Computed values

orthorhombic ZnSn5O6 (Pmm2, no. 25), nanosheet, 1 layer thick by PBE0@PBE (remark: doubtful) -> electron affinity (EA) 1.93 eV
α-cristobalite silica, (001) slab, 8.8 Å slab by HSE06@PBE -> electron affinity (EA) 4.02 eV; vs observed: SiO2 (phase not stated): electron affinity = 0.9 eV